First-principles data

C13H10N4Te5 (space group C2, No. 5), (010)-plane biaxial strain: +1.5% / r2SCAN+D3(BJ) / V/N 15.0 Å³/atom
WSn2PtS8 (space group P2/m, No. 10) / r2SCAN+rVV10 / V/N 21.0 Å³/atom
Y2MnPt9 (space group I4/mmm, No. 139) / DFT-r2SCAN (remark: not the ground state) / V/N 16.5 Å³/atom
MnP-type PdSi (space group Pnma, No. 62) / optB88-vdW / Debye temperature ΘD from the average sound velocity 368.0 K
La2WO6 (space group Pmn2_1, No. 31), (001)-plane biaxial strain: -1.5% / DFT-PBEsol / minimum optical phonon frequency ω_min at the Γ point (imaginary modes negative) 39.98 cm^-1 / one-third of the trace of the high-frequency dielectric tensor 4.743 / polarization-averaged long-wavelength refractive index 2.178
C14H8ClNO2 (space group P212121), at 4.5 GPa / r2SCAN+D3(BJ) (remark: without LO-TO splitting) / highest phonon wavenumber at q = 0 (without LO–TO splitting) 3273 cm^-1
1T-TiS2 (space group P-3m1), +4.5% shear strain between [1-100] and [11-20] / HSE06+D3(BJ) (remark: doubtful) / calculated VBM–CBM gap 0.40 eV [expt.: unstrained TiS2 (C6, P-3m1): optical gap 0.7 eV (298 K, Ti1+xS2, x near 0)]
Au2Sb3 (space group P63/mmc) / DFT (LDA) / DOS within ~0.2 eV of EF 0.484 states/eV per atom